Simulation summary

| crystal | space group | case | theory | remark | result |
|---|---|---|---|---|---|
| ZrTiCl8 | P-1 | 2 + 2 superlattice | DFT (LDA) | doubtful | m<sub>h</sub>* (harmonic average over directions) 1.298 m_e |
| Mg<sub>2</sub>CdAsP | P-4m2 | (2,2) superlattice | PBE+D3 | - | calculated band-gap energy 0.0 eV |
| MnCrNi<sub>2</sub>As<sub>2</sub> | Pmm2 | (1,1) superlattice | PET-OMat-S (machine-learned potential) | - | atomic volume 13 A^3/atom |
| TiMo<sub>2</sub>RuCN | Imm2 | (1,1) superlattice | PET-OMAD-S (machine-learned potential) | - | θ<sub>D</sub> from elastic constants 527.4 K |
| Zr<sub>3</sub>Nb<sub>3</sub>Hg<sub>2</sub> | R32 | (1,1) superlattice | SevenNet-0 (machine-learned potential) | - | atomic volume 20 A^3/atom |
| TaNbGa6 | Cmmm | 1 + 1 superlattice | PET-OMat-S (machine-learned potential) | - | bulk modulus K 125 GPa |
| Pd<sub>2</sub>CoNiSi<sub>4</sub> | P4mm | (1,1) superlattice | optB88-vdW | - | atomic volume 13 A^3/atom |
| MnS2 | - | sheet, two layers, turned 180°, S over S | PBE+D3(BJ) | - | net magnetization 1.0 μ_B/atom |
| VSSe | - | 2D sheet, 180°-twisted bilayer, Se-on-Se stacking | PBE+D3(BJ) | - | unit-cell parameter a 3.222 Å; average distance from each atom to its closest neighbor 2.386 Å; distance between the outermost atomic planes 8.973 Å; centre-to-centre interlayer spacing 5.909 Å |
| BiAsSe<sub>2</sub>Te | - | 2D sheet | DFT (LDA) | doubtful | IP 5.8 eV |
| Bi2O2Te | I4/mmm | - | MACE-MPA-0 (machine-learned potential) | - | atomic volume 21 A^3/atom |
| cubic cesium lead chloride | - | - | LAK | - | calculated band-gap energy 2.6 eV |